{"formula": "α-cristobalite SiO2(101) with a surface NH2 density of 4.9 nm⁻²", "case": "band of the Si-N stretch of NH2 bonded to Hf and Si (2 modes per cell) at the reacting site after the step N-H* + HfCl4 → N-HfCl3* + HCl, 1.6 nm² cell", "xc": "HSE06-D3(BJ)", "remark": "one of several forms of this termination; the product may have lower forms", "bond length averaged over the stretching bonds [Å]": 1.740}
{"formula": "HfO2 (amorphous, surface OH: 6.7 nm⁻²)", "case": "band of the O-H stretch of OH bonded to two Hf (one mode per cell) at the reacting site after the step O-H* + MoO2Cl2 → O-MoO2Cl* + HCl, 1.2 nm² cell", "xc": "rev-vdW-DF2", "remark": "one small patch, and a learned potential made the glass; the product may have lower forms", "bond length averaged over the stretching bonds [Å]": 0.973}
{"formula": "hydroxylated (0001) surface of α-Al2O3 at a bridging OH coverage of 15.3 nm⁻²", "case": "band of the antisymmetric Hf-O stretch of OH bonded to Hf (mixed with the bend of OH bonded to Hf; the higher in wavenumber of 2 such; one mode per cell) at the reacting site before the step O-H* + O-Hf(OH)3* → (O)2Hf(OH)2* + H2O (earlier: HfCl4 binds at O-H and loses Cl as HCl, then H2O replaces the grafted group's Cl with OH, releasing HCl (three times)), 1.4 nm² cell", "xc": "DFT-PBEsol", "bond length averaged over the stretching bonds [Å]": 1.993}